Computed values

DFT-PBEsol run on CsZnAs(0 1 0) surface in C2/m, no. 12, 4.2 Å film finished: γ_surf = 0.53 J m⁻²
r2SCAN+SOC run on HfPtAl(10-10) surface in P-62m, no. 189, 12.3 Å film finished: γ_surf = 2.27 J m⁻²
DFT-r2SCAN run on Ba2InO3Br in P4/nmm, (100) surface, 10.6 Å film finished: γ_surf = 0.73 J m⁻²
DFT-r2SCAN run on MgLa2RhO6 in P21/c, (010) surface, 11.2 Å film finished: γ_surf = 1.42 J m⁻²
rev-vdW-DF2 run on Rb3LuF6 in C2/m, (010) surface, 6.6 Å film (remark: doubtful: it includes the strain energy of another functional's geometry) finished: γ_surf = 0.32 J m⁻²
PET-OMat-S+D3(BJ) (machine-learned potential) run on SrPtH4(0 0 1) surface in Immm, no. 71, 3.5 Å film finished: γ_surf = 0.44 J m⁻²
DFT-r2SCAN run on BaCaNi4Ge2 in P-6m2, (11-20) surface, 10.2 Å film finished: γ_surf = 1.17 J m⁻²
DFT (LDA) run on Pb4STe3(1 0 0) surface in C2/m, no. 12, 7.3 Å film finished: γ_surf = 0.72 J m⁻²
DFT-PBEsol run on TaCo2Al5 in I4/mmm, (100) surface, 7.8 Å film finished: γ_surf = 2.33 J m⁻²
OFR2 run on MgIr4(1 1 0) surface in I4/m, no. 87, 4.3 Å film (remark: doubtful: it includes the strain energy of another functional's geometry) finished: γ_surf = 2.75 J m⁻²
r2SCAN+SOC run on CsHSe(1 0 0) surface in P2_1/m, no. 11, 9.5 Å film (remark: doubtful: it includes the strain energy of another functional's geometry) finished: γ_surf = 0.16 J m⁻²
r2SCAN+SOC run on Ag2ZnIn(1 0 0) surface in I4/mmm, no. 139, 8.3 Å film (remark: doubtful: it includes the strain energy of another functional's geometry) finished: γ_surf = 0.84 J m⁻²